At the optB88-vdW level, TaMoW2 (Fm-3m) (remark: doubtful) shows a density of states within about 0.2 eV of the Fermi energy of 0.400 states/eV per atom.
According to DFT-PBEsol, Ag2Te2Se (C2/m) (+3.6% shear strain between [100] and [010]) has a density of states within about 0.2 eV of the Fermi energy of 0.545 states/eV per atom, an E(ε) − E(0) of 0.107 meV atom⁻¹ and a shearing stress of 0.058 GPa.
According to DFT (LDA), YScCS (P-6m2) has a density of states within about 0.2 eV of the Fermi energy of 0.076 states/eV per atom.
At the HISS level, NiGe (P4/nmm) shows a density of states within about 0.2 eV of the Fermi energy of 0.215 states/eV per atom and a mean Fermi speed of 8.710 10⁵ m/s.
At the WC level, ScPt6In (P4/mmm) shows a density of states within about 0.2 eV of the Fermi energy of 0.678 states/eV per atom.
At the AM05 level, Hf3ZrN4 (Pmmm) shows a density of states within about 0.2 eV of the Fermi energy of 0.294 states/eV per atom.
At the DFT-r2SCAN level, Mo2VC (P63/mmc) shows a density of states within about 0.2 eV of the Fermi energy of 0.573 states/eV per atom, a spin polarization near the Fermi level of 20.60 % and a largest single-site spin moment (m_max) of 1.203 μ_B.
According to DFT-r2SCAN, Ru5Ge (P2/m) (+2% uniaxial strain along [010], other dimensions held) has a density of states within about 0.2 eV of the Fermi energy of 1.046 states/eV per atom, an E(ε) − E(0) of 6.512 meV atom⁻¹ and a uniaxial stress σ (positive in tension) of 7.523 GPa.